{"compound": "Sr2RhO3 (strontium rhodium oxide)", "space_group": "Immm", "method": "PBEsol+U, of the electrons alone, at long wavelengths", "birefringence Δn": 1.848, "refractive index n": 3.077}
{"compound": "Hg2Nb2O7 (mercury niobium oxide)", "space_group": "Fd-3m", "method": "HSE06, of the electrons alone, at long wavelengths", "birefringence Δn": 0.000, "refractive index n": 2.447}
{"compound": "ScPaS4", "space_group": "R-3m", "method": "r²SCANh, of the electrons alone, at long wavelengths", "birefringence Δn": 0.093, "refractive index n": 3.109}
{"compound": "ZnSb2O6", "space_group": "P42/mnm", "method": "r²SCAN, of the electrons alone, at long wavelengths", "birefringence Δn": 0.082, "refractive index n": 2.058}
{"compound": "ZnV2O6", "space_group": "Pbcn", "method": "r²SCAN+U, of the electrons alone, at long wavelengths", "birefringence Δn": 0.230, "refractive index n": 2.558}
{"compound": "MgCd2S3 (magnesium cadmium sulfide)", "space_group": "Cmc21", "method": "HSE06, of the electrons alone, at long wavelengths", "birefringence Δn": 0.017, "refractive index n": 2.139}
{"compound": "ZrSb12O20", "space_group": "I23", "method": "r²SCANh, of the electrons alone, at long wavelengths", "birefringence Δn": 0.000, "refractive index n": 2.338}
{"compound": "zinc blende aluminium arsenide", "method": "r²SCAN, of the electrons alone, at long wavelengths", "birefringence Δn": 0.000, "refractive index n": 2.864, "measured": "refractive index = 3.2 (zincblende, 298 K)"}
{"compound": "calcium metavanadate", "space_group": "C2/m", "method": "r²SCAN, of the electrons alone, at long wavelengths", "birefringence Δn": 0.249, "refractive index n": 1.935}
{"compound": "brownmillerite Sr2ScGaO5", "method": "r²SCAN, of the electrons alone, at long wavelengths", "birefringence Δn": 0.033, "refractive index n": 1.911}
{"compound": "rock salt calcia", "space_group": "Fm-3m", "method": "r²SCAN0, of the electrons alone, at long wavelengths", "birefringence Δn": 0.000, "refractive index n": 1.791, "measured": "refractive index = 1.838 (free lime in clinker)"}
{"compound": "Sc2MoO6 (scandium molybdenum oxide)", "space_group": "P321", "method": "r²SCAN, of the electrons alone, at long wavelengths", "birefringence Δn": 0.093, "refractive index n": 2.321}
{"compound": "LaBiAl2O6", "space_group": "Imm2", "method": "r²SCAN, of the electrons alone, at long wavelengths", "birefringence Δn": 0.039, "refractive index n": 2.227}
{"compound": "strontium tetraborate", "space_group": "Pmn21", "method": "r²SCAN0, of the electrons alone, at long wavelengths", "birefringence Δn": 0.004, "refractive index n": 1.704, "measured": "refractive index = 1.7353 (at 589 nm, middle principal value)"}
{"compound": "NaLuO2 (sodium lutetium oxide)", "space_group": "R-3m", "method": "r²SCANh, of the electrons alone, at long wavelengths", "birefringence Δn": 0.193, "refractive index n": 1.814}
{"compound": "Na2Ca3I8 (sodium calcium iodide)", "space_group": "R-3m", "method": "HSE06, of the electrons alone, at long wavelengths", "birefringence Δn": 0.028, "refractive index n": 1.760}
{"compound": "Sr2Ti3O8 (strontium titanium oxide)", "space_group": "Cmm2", "method": "r²SCANh, of the electrons alone, at long wavelengths", "birefringence Δn": 0.010, "refractive index n": 2.220}
{"compound": "Ti3Sn2O10 (titanium tin oxide)", "space_group": "Cmm2", "method": "r²SCAN, of the electrons alone, at long wavelengths", "birefringence Δn": 0.187, "refractive index n": 2.366}
{"compound": "α-SrSiO3", "space_group": "C2/c", "method": "r²SCANh, of the electrons alone, at long wavelengths", "birefringence Δn": 0.034, "refractive index n": 1.604, "measured": "refractive index = 1.637 (at 589 nm, greatest principal value)"}
{"compound": "olivine-type dicalcium germanate", "method": "PBE0, of the electrons alone, at long wavelengths", "birefringence Δn": 0.046, "refractive index n": 1.690}
{"compound": "YAgO2", "space_group": "P63/mmc", "method": "HSEsol, of the electrons alone, at long wavelengths", "birefringence Δn": 0.072, "refractive index n": 2.076}
{"compound": "Ag2Al2Te3Se", "space_group": "C2", "method": "HSEsol, of the electrons alone, at long wavelengths", "birefringence Δn": 0.035, "refractive index n": 2.649}
{"compound": "ZnCo3Fe8O16", "space_group": "P-4m2", "method": "HSE06, on the structure from r²SCAN+U, of the electrons alone, at long wavelengths", "birefringence Δn": 0.003, "refractive index n": 2.240}
{"compound": "Zn2PN3", "space_group": "Cmc21", "method": "HSEsol, of the electrons alone, at long wavelengths", "birefringence Δn": 0.013, "refractive index n": 2.183}
{"compound": "strontium zirconium oxide", "space_group": "Cmcm", "method": "HSE06, of the electrons alone, at long wavelengths", "birefringence Δn": 0.014, "refractive index n": 2.003}
{"compound": "zinc-blende GeSi", "space_group": "F-43m", "method": "r²SCAN, of the electrons alone, at long wavelengths", "birefringence Δn": 0.000, "refractive index n": 3.599}
{"compound": "Y3GaO6 (yttrium gallium oxide)", "space_group": "Cmc21", "method": "HSE06, of the electrons alone, at long wavelengths", "birefringence Δn": 0.036, "refractive index n": 1.911}
{"compound": "CsPrP4O12", "space_group": "P21/c", "method": "r²SCAN0, of the electrons alone, at long wavelengths", "birefringence Δn": 0.015, "refractive index n": 1.579}
{"compound": "Li2SnSiS4", "space_group": "I-42m", "method": "r²SCANh, of the electrons alone, at long wavelengths", "birefringence Δn": 0.082, "refractive index n": 2.666}
{"compound": "BaSr3Zr4O12 (barium strontium zirconium oxide)", "space_group": "I4mm", "method": "r²SCANh, of the electrons alone, at long wavelengths", "birefringence Δn": 0.007, "refractive index n": 2.023}
{"compound": "clinopyroxene CaMnGe2O6", "method": "HSE06, on the structure from r²SCAN+U, of the electrons alone, at long wavelengths", "birefringence Δn": 0.048, "refractive index n": 1.822}
{"compound": "layered perovskite strontium pyroniobate", "space_group": "Cmc21", "method": "r²SCANh, of the electrons alone, at long wavelengths", "birefringence Δn": 0.111, "refractive index n": 2.037, "measured": "refractive index = 2.17 (at 589 nm, greatest principal value)"}